| Crystal | System | Theory | Remark | ¹¹⁵In quadrupole coupling C_Q (eQV_zz/h) [MHz] | Asymmetry η_Q of the quadrupole coupling tensor |
|---|---|---|---|---|---|
| amorphous InGaZnO4 of low density (4.75 g/cm³) | In atom (bonded to 5 O; 3.74 Å from the defect) at an O vacancy holding one H (charge -1; as H on metal; the missing O was bonded to 2 In and 1 Ga; nearest metals Ga at 1.9 Å, In at 2.0 Å, In at 3.1 Å, Zn at 3.1 Å and In at 3.8 Å) | DFT (r2SCAN) | such values missed their lab check, which had only other elements; a learned potential made the glass; it may ionize in a larger cell; metals trap two of the electrons, and in HSE06 such forms are almost never as stable as charge +1 | 121 | 0.57 |